Computed values

With transition-state theory with Eckart tunneling on r²SCAN-D4//ωB97X-D3(BJ), we obtain for the gas-phase ligand exchange WBr5 + BCl3 → WBr4Cl + BBrCl2 (remark: not checked against measurements; strong spin-orbit coupling is left out) a log10(k∞/cm³ molecule⁻¹ s⁻¹) at 100 °C of -18.5, a log10(k∞/cm³ molecule⁻¹ s⁻¹) at 200 °C of -17.9, a log10(k∞/cm³ molecule⁻¹ s⁻¹) at 300 °C of -17.5 and a log10(k∞/cm³ molecule⁻¹ s⁻¹) at 400 °C of -17.2.
With PBEsol ΔSCF on r²SCAN+rVV10 geometries, we obtain for a Si atom (bonded to H and 3 N, and to N of the surface) of intact adsorbed SiH(NMe2)3 on clean c-TaN(100) with a distorted structure (surface coverage 0.65 nm⁻²) (remark: not checked against measurements; the thin slab distorts; the surface is metastable, as it has a lower form; the slab is probably too thin, so it may be 0.4 eV off) a core-level Si 2p3/2 binding-energy shift (relative to Si bonded to H and 3 N in gaseous SiH(NMe2)3, after adding the adsorbate-free surface's work function) of -0.84 eV.
Calculations on an N dangling bond (backed by three Ga) near the interface of Al2O3 on GaN(0001) (1.0 Å into the GaN from interface 2, the N face, (000-1), of GaN against Al2O3, total charge 0, reaction: N• + H2 → N-H + H) with r²SCAN+rVV10 (remark: one path at one site in one model; the start is hardly a minimum; the top is that of the reactants' approach, before the bond breaks; not checked against measurements) yield an activation barrier in the forward direction of 0.00 eV.
With transition-state theory on r²SCAN+rVV10, we obtain for the reaction SiHCl3(g) → SiHCl2* + Cl* (dissociative adsorption; SiHCl2 goes to the P atom and Cl to the Si atom) at the two atoms of one dimer (bare Si and bare P) on H-terminated Si(001)-(2×1) except at the reaction site (2.36 nm² simulation cell) (remark: this method missed its lab check on barriers) a log10 of the surface reaction rate constant in s⁻¹, starting from the adsorbed state, at 800 °C of 8.7 and a log10 of the surface reaction rate constant in s⁻¹, starting from the adsorbed state, at 1000 °C of 9.1.
With GGA-PBEsol, we obtain for the Ga2O3 analogue of monolayer α-In2Se3 (in a form that is polar, but stacked as AbBaC, on the polar form's lattice) (remark: not checked against measurements) an energy difference ΔE with respect to the polar phase of 3.61 meV per 5-atom cell.
Calculations on a Pbcn-phase HfO2 supercell with substitutional doping of 3.12 La per 100 cations and 1.56 H per 100 anions (cell and ions relaxed to zero stress, single Hf31LaO63H SQS cell) with HSE06 on r²SCAN+rVV10 geometries (remark: not checked against measurements) yield a highest occupied level relative to that of the polar Pca2_1 phase, aligned at the anions of -0.29 eV and an anion-aligned conduction band edge, with the polar Pca21 phase's conduction band edge as zero of 0.17 eV.
Calculations on an SnS-type monolayer of SiSe (relaxed from a polar start) with r²SCAN+rVV10 (remark: not checked against measurements; another form is lower than the polar one) yield a valence band edge Ev at the zone centre relative to the vacuum above the top surface of -5.301 eV and an E_CBM at wave vector 0.78 × ΓY w.r.t. the vacuum above the top surface of -3.803 eV.
Calculations on the noncentrosymmetric orthorhombic Pca2₁ polymorph of ZrO2 ((101)-oriented layer strained biaxially by +2%, whole-crystal polarization flip by way of the tetragonal polymorph) with r²SCAN (remark: not checked against measurements) yield a polarization switching barrier of 24.0 meV per formula unit and a spontaneous polarization Ps (half the switched charge along c) of 44.8 μC/cm2.
With DD-RSH-CAM, we obtain for Ta_i in cubic BN (remark: the guest may have taken a host atom's site) a nearest-neighbour Ta–N distance, charge state +3 of 1.84 Å and a nearest-neighbour Ta–N distance, charge state 0 of 1.86 Å.
With RPBE//r²SCAN+rVV10, we obtain for the etch step CH2F2(g) → CH2F (on 1 Sb) + F (on 1 Ga) (CH2F2 breaking its C-F bond) on bare GaSb(110) (1.58 nm² cell) (remark: not checked against measurements) a ΔE‡ relative to the adsorbed reactants of 1.06 eV, an E(TS) − E(separated reactants) of 1.16 eV, an Ea (reverse) of 1.44 eV and an effective activation energy Ea,eff (greatest rise from any state to any later state) of 1.16 eV.
Calculations on an ordered monolayer of the phosphonic acid C18H39O3P (R-PO(OH)2 → RPO3* + H2, R = octadecyl) on (0001) face of bare ruthenium (grafting density 4.54 molecules/nm², 2 per simulation cell) with rev-vdW-DF2 (remark: this kind of calculation missed its lab check; such changes were mostly too negative) yield a WF shift vs. uncoated substrate of -1.23 eV.
With r²SCAN, we obtain for a •N≡Ga3 dangling bond with an added H, near the interface of HfO2 on GaN(0001) (1.2 Å into the GaN from its (000-1) nitrogen-face interface with HfO2 (interface 2)) (remark: one site in one model; shallow levels aren't counted; a lower structure may be missing) a stable charge from the valence band maximum to the conduction band minimum of GaN of 0.00 e.
Calculations on an O atom (bonded to 2 In and 1 Ga; 3.76 Å from the defect) at interstitial H (charge -1; as H on metal; nearest metals In at 1.8 Å, Ga at 1.9 Å, Ga at 2.7 Å, Ga at 3.2 Å and In at 3.2 Å) in amorphous In-Ga-Zn oxide (In:Ga:Zn = 2:1:1) with LAK on r²SCAN geometries (remark: such values missed their lab check; a learned potential made the glass; the structure isn't a minimum in HSE06; usually not the lowest form at this charge; includes a lasting rearrangement of the glass) yield a ¹⁷O NMR quadrupolar coupling parameter C_Q of 4.10 MHz.
Calculations on the Zr_Si-O_i complex in α-quartz SiO2 [P3221] (lowest-energy configuration for each charge state) with HSE (remark: not checked against measurements) yield a (−/2−) defect level above the top of the valence band of 4.07 eV.
With PBEsol ΔSCF on r²SCAN+rVV10 geometries, we obtain for a C atom (in C5H2F6O2; bonded to O and 2 C, and to Si of the surface) of reacted hexafluoroacetylacetone (enol) (inserted into a surface Si-Si bond) on F–Si(100)(2×1) with one Si–F bond per dimer atom (surface coverage 0.85 nm⁻²) (remark: its lab check passed, but had no case like this; other products may be lower) a C 1s BE (vs. E_vac of the adsorbate-free surface, one-point calibration to experiment) of 292.77 eV.
Calculations on an ordered monolayer of C6H6O (R-OH → RO* + H*, R = phenyl, H* on a surface anion) on clean (10-10) facet of AlN (grafting density 3.24 molecules/nm², 1 per simulation cell) with r²SCAN+rVV10 on rev-vdW-DF2 geometries (remark: this kind of calculation missed its lab check; such changes were mostly too negative) yield a vacuum level shift ΔE_vac on coating, excluding band bending of -0.82 eV.